{"formula": "cubic BN", "case": "Mg–vacancy defect pair (MgB–VB), charge -1, spin 1/2, about C1 symmetry, nucleus: N with 4 B at 1.56 to 1.58 Å, 2.43 Å from the atom with the most spin", "xc": "HSE06 hybrid DFT", "remark": "the ground state is unsure", "local p-channel spin population (PAW-sphere projection) [electrons]": 0.033}
{"formula": "monoclinic Ga₂O₃", "case": "Fe dopant on a Ga site (FeGa), charge -1, spin 2, on the Ga site with 6 O at a mean 2.00 Å, about Cs symmetry, nucleus: O with 2 Ga at 1.80 to 1.89 Å and 1 Fe at 2.08 Å, 2.08 Å from the atom with the most spin, mean of 2 alike", "xc": "HSE06 hybrid DFT", "local p-channel spin population (PAW-sphere projection) [electrons]": 0.031}
{"formula": "α-Al2O3", "sg": "R-3c", "case": "C on O's site next to Ga on Al's site, charge +3, spin 1/2, about C1 symmetry, nucleus: O with 4 Al at 1.85 to 2.01 Å, 2.49 Å from the atom with the most spin", "xc": "HSE06 hybrid DFT", "local p-channel spin population (PAW-sphere projection) [electrons]": 0.033}
{"formula": "HfO2", "sg": "Pca21", "case": "Ta on Hf's site, charge 0, spin 1/2, about C1 symmetry, nucleus: O with 2 Hf at 2.04 to 2.15 Å and 1 Ta at 2.10 Å, 2.1 Å from the atom with the most spin", "xc": "HSE06 hybrid DFT", "remark": "the electron may be partly the host's own", "local p-channel spin population (PAW-sphere projection) [electrons]": -0.002}